PbZrO$_{3}$ [Amm2] was studied in DFT-PBEsol, where its enthalpy of formation equals -2.59 eV per atom.